We ran r2SCAN+rVV10 on HfO<sub>2</sub> (monoclinic, P21/c) with anion-site fractions of 1.56% N and 1.56% F (no applied stress or strain, modeled with a Hf<sub>32</sub>O<sub>62</sub>NF cell) (remark: not checked against measurements) and found that its energy relative to the polar Pca21 phase is -47.4 meV per formula unit. When the encounter complex of HfCl<sub>4</sub> and CH<sub>3</sub>CH(CH<sub>3</sub>)OH in the gas-phase protolysis yielding Hf(CH<sub>3</sub>CH(CH<sub>3</sub>)O)Cl<sub>3</sub> and HCl (multiplicity = 1) is calculated with PW6B95-D3(BJ)//ωB97X-D3(BJ) (remark: not checked against measurements), the enthalpy at 298 K relative to the separated reactants is -87.7 kJ/mol. We ran ωB97M-V//ωB97X-D3(BJ) on the gas-phase dissociation GeCl3(hfac)⁺ → GeCl3⁺ + hfac (hfac: hexafluoroacetylacetonato) (remark: not checked against measurements) and found that its dissociation energy at 0 K is 1.61 eV. We ran LDA on perovskite-phase BaTiO<sub>3</sub> with Na occupying 1 of the Ba sites and F occupying 1 of the O sites in 8 formula units (stress-free monoclinic cell (Cm), most stable ordering examined, a ≤ b ≤ c in pseudocubic notation, constant-strain values for one domain at 0 K) (remark: the same calculation in r2SCAN+rVV10 missed its lab check; functionals disagree over twofold along one direction; functionals give different space groups; the cell is polar, so this may be a frozen ferroelectric's response) and found that its lowest principal static permittivity is 36.9, its middle principal static permittivity is 136 and its highest principal static permittivity is 239. We ran r²SCAN on a Ga atom (bonded to 5 O; 2.51 Å from the defect) at an O vacancy holding two H (charge +2; as one H on metal and a hydroxyl; the missing O was bonded to 2 In and 2 Ga; nearest metals Ga at 1.9 Å, Ga at 2.4 Å, In at 2.5 Å, In at 3.0 Å and In at 3.4 Å) in amorphous phase of In-Ga-Zn-O with 2:3:1 cation stoichiometry (remark: not checked against measurements; a learned potential made the glass; without the cell's charged background, about 0.2 eV higher per unit of positive charge; with the core hole its sign may differ) and found that its initial-state Ga 1s binding-energy shift (relative to its element's mean in the defect-free film) is 0.15 eV and its initial-state Ga 1s binding-energy shift (relative to the same atom without the defect) is 0.34 eV. When Mn on Ga's site in zinc-blende GaP (F-43m) (charge 0, spin 2, about C3v symmetry, nucleus: P with 4 Ga at 2.36 Å, 5.98 Å from the atom with the most spin, mean of 3 alike) is calculated with DD-PBE0 on HSE06 geometries (remark: the isotropic part lacks core polarization), the isotropic ³¹P hyperfine coupling a is 1.75 MHz and the axial ³¹P hyperfine coupling b (A∥ = a + 2b) is -2.08 MHz. We ran r2SCAN on r2SCAN+rVV10 geometries on a C atom (bonded to 3 H and C; one of 2 alike) of intact adsorbed acetone on clean monoclinic ZrO<sub>2</sub>(-111) slab (adsorbed at an areal density of 0.75/nm²) (remark: a bond of the surface opens) and found that its Bader charge of C (ground state) is -0.01 e, its Bader charge of C (with the core hole, counting its charge) is -1.13 e, its adsorbate's gain of Bader electrons with the core hole (which overstates the charge transfer) is 0.23 and its range of the initial-state C 1s shifts over the like atoms (highest less lowest) is 0.29 eV. We ran r²SCAN on β-Ga<sub>2</sub>O<sub>3</sub>:Se (C2/m) with [Se] = 1.6×10²¹ cm⁻³ (4.17% of the Ga sites) (supercell with periodic neutral dopants, first shell 4 O, lattice vectors of the undoped host (r2SCAN), mirror (m) site symmetry) (remark: not checked against measurements; another form is close in energy, and other methods may prefer it) and found that its mean linear lattice strain if the cell were freed is 0.444 %, its lattice strain along a if the cell were freed is 0.354 %, its lattice strain along b if the cell were freed is 0.426 %, its lattice strain normal to a and b if the cell were freed is 0.552 %, its linear lattice strain per dopant density is 2.80 Å³ and its calculated change in the band gap from the dopants' lattice strain alone is -0.107 eV. We ran DD-PBE0 on a-In-Ga-Sn-O (In:Ga:Sn = 1:1:1) containing an H_i defect (mean value over the sites) (remark: a learned potential made the glass; not checked against measurements; in r2SCAN it would probably ionise first at some sites; a larger cell would probably lower r2SCAN's barrier at some sites) and found that its lowest single-hop barrier (charge -1, from H on metal to a hydroxyl) is 1.06 eV. We ran HSE on C on Al's site next to Zr on Al's site in alpha-Al2O3 (R-3c) (charge +1, spin 1/2, about C3 symmetry, nucleus: Zr with 6 O at 2.00 to 2.10 Å, part of the defect, 3.07 Å from the atom with the most spin) (remark: this charge is never the stable one; the isotropic part is numerically unsure by about 3 MHz; the isotropic part lacks core polarization) and found that its isotropic ⁹¹Zr hyperfine coupling a is 4.24 MHz. We ran r²SCAN on an O atom (bonded to 1 In, 1 Ga and 1 Zn; 2.64 Å from the defect) at interstitial H (charge -1; as a hydroxyl; nearest metals Zn at 2.5 Å, In at 2.5 Å, Zn at 2.5 Å, In at 2.6 Å and Zn at 2.6 Å) in amorphous InGaZnO<sub>4</sub> quenched at 3 K/ps (remark: such values missed their lab check; a learned potential made the glass; it may ionize in a larger cell; metals trap two of the electrons, and in HSE06 such forms are almost never as stable as charge +1; includes a lasting rearrangement of the glass) and found that its quadrupole coupling C_Q of ¹⁷O is 5.05 MHz and its field-gradient asymmetry η is 0.23. When *N<sub>2</sub>H<sub>4</sub> + *Br → *NH<sub>2</sub>NH + *HBr on the mixed Hf/N-terminated HfN(100) surface is calculated with rev-vdW-DF2 (remark: this method missed its lab check; freeing the products takes more than this barrier; the path's real top is probably higher; probably too high; only an estimate, as no saddle converged; a reactant or product has no intact minimum), the activation barrier from the separately adsorbed reactants is 1.68 eV. We ran PBEsol at r2SCAN's lattice on a lithium interstitial defect next to copper at the gallium position (Li<sub>i</sub>–Cu<sub>Ga</sub>) in gallium arsenide GaAs (charge -1, C3v symmetry, local vibrational mode: the 2nd highest of 2, 2-fold degenerate) and found that its harmonic wavenumber (64-site cell, one k-point) is 338 cm-1. We ran harmonic transition-state theory on RPBE//rev-vdW-DF2 on the reaction AlCpCl2* → AlCpCl* + Cl* on Al/Cu-terminated η2-CuAl(001) (axes b < c < a) and found that its log10 of the forward rate constant in s⁻¹ (200 °C) is 12.1, its log10 of the forward rate constant in s⁻¹ (300 °C) is 12.4, its log10 of the forward rate constant in s⁻¹ (400 °C) is 12.5, its log10 of the backward rate constant in s⁻¹ (300 °C, per site at unit coverages) is 11.5 and its log10 of the reaction probability per collision from the gas (300 °C) is 0.0. When Rh(100) with adsorbed BH<sub>2</sub>F is calculated with rev-vdW-DF2 (remark: this method missed its lab check; some starts fell apart, so it may be short-lived), the adsorption energy (negative if bound) is -0.10 eV and the formation energy (against BH3(g), HF(g) and H2(g)) is -1.52 eV. We ran HSE06-D3(BJ)//r2SCAN+rVV10 on the reaction O-H* + Fe(iPr-amd)2 → O-Fe(iPr-amd)* + HiPr-amd (first ligand exchange; iPr-amd = N,N'-diisopropylacetamidinato) on α-cristobalite SiO2(101) with 4.9 single silanols per nm² (1.63 nm² cell) (remark: not checked against measurements) and found that its adsorption energy before reaction (negative if bound) is -1.37 eV, its reaction energy (from the separated reactants to the separated products) is -0.66 eV, its reaction energy (from the separated reactants to the separated products, at the best site found) is -0.82 eV, its reaction energy (from the separated reactants to the adsorbed products, before desorption) is -2.13 eV and its desorption energy of the gaseous product is 1.47 eV.